First-principles data

Compound	Symmetry	Functional	Remark	Energy of mixing from CsKZn2Sb2 and CsKZn2P2 in the P-3m1 structure [meV/atom]
Zn$_{4}$K$_{2}$Cs$_{2}$SbP$_{3}$	#8	HSE06	doubtful: it includes the strain energy of another functional's geometry	26.46